Calculated properties

With B2GP-PLYP-D3(BJ)//ωB97X-D3(BJ), we obtain for the gas-phase dissociation TiF4(py) → TiF3(py) + F (py: pyridine) (remark: not checked against measurements) a bond dissociation energy at 0 K of 5.35 eV. With CCSD(T)//ωB97X-D3(BJ), we obtain for the gas-phase dissociation GaMeBr → GaMe + Br (remark: not checked against measurements) a bond dissociation energy at 0 K of 2.28 eV. With r²SCAN-D4//ωB97X-D3(BJ), we obtain for the gas-phase dissociation Ti(OMe)2 → Ti(OMe) + OCH3 (remark: not checked against measurements; a ground state's spin is unsure) a bond dissociation energy at 0 K of 4.84 eV. Calculations on the gas-phase dissociation AcOMe → OAc + CH3 (parent molecule: methyl acetate) with ωB97M-V//ωB97X-D3(BJ) (remark: not checked against measurements) yield a bond dissociation energy at 0 K of 3.77 eV. With PBE0-D3(BJ)//ωB97X-D3(BJ), we obtain for the dissociation of gaseous Sn(SiH3)4 into Sn(SiH3)3 and SiH3 (remark: not checked against measurements) a bond dissociation energy at 0 K of 2.69 eV. Calculations on the loss of one Au atom from Au(PH3) to give PH3 in the gas phase with ωB97M-V//ωB97X-D3(BJ) (remark: not checked against measurements) yield a bond dissociation energy at 0 K of 0.73 eV. Calculations on the gas-phase dissociation NiPr → iPr + N (parent molecule: isopropylnitrene) with CCSD(T)//ωB97X-D3(BJ) (remark: not checked against measurements) yield a bond dissociation energy at 0 K of 2.98 eV. With B2GP-PLYP-D3(BJ)//ωB97X-D3(BJ), we obtain for gas-phase WClBr3 fragmenting into WBr3 and atomic chlorine (remark: not checked against measurements) a bond dissociation energy at 0 K of 4.01 eV. With r²SCAN-D4//ωB97X-D3(BJ), we obtain for gas-phase BI2 fragmenting into BI and atomic iodine (remark: not checked against measurements) a bond dissociation energy at 0 K of 2.54 eV. Calculations on gas-phase OsOF2 fragmenting into OsOF and atomic fluorine with B2GP-PLYP-D3(BJ)//ωB97X-D3(BJ) (remark: not checked against measurements) yield a bond dissociation energy at 0 K of 4.77 eV. With ωB97M-V//ωB97X-D3(BJ), we obtain for the gas-phase dissociation WO2H(OiPr) → W(O)H(OiPr) + O (remark: not checked against measurements) a bond dissociation energy at 0 K of 7.29 eV. Calculations on gas-phase CF2I2 fragmenting into CFI2 and atomic fluorine with PBE0-D3(BJ)//ωB97X-D3(BJ) (remark: not checked against measurements) yield a bond dissociation energy at 0 K of 4.58 eV. With ωB97M-V//ωB97X-D3(BJ), we obtain for the gas-phase dissociation BMe(PH3) → B(PH3) + CH3 (remark: not checked against measurements; a ground state's spin is unsure) a bond dissociation energy at 0 K of 3.67 eV. With r²SCAN-D4//ωB97X-D3(BJ), we obtain for the gas-phase dissociation ZrCl4(NMe3) → ZrCl4 + NMe3 (remark: not checked against measurements) a bond dissociation energy at 0 K of 0.95 eV. Calculations on gas-phase BH(NH3) fragmenting into B(NH3) and atomic hydrogen with CCSD(T)//ωB97X-D3(BJ) (remark: not checked against measurements; a ground state's spin is unsure; spin-contaminated) yield a bond dissociation energy at 0 K of 3.54 eV. With PBE0-D3(BJ)//ωB97X-D3(BJ), we obtain for the gas-phase dissociation AuMe(C2H4) → AuMe + C2H4 (remark: not checked against measurements) a bond dissociation energy at 0 K of 1.26 eV.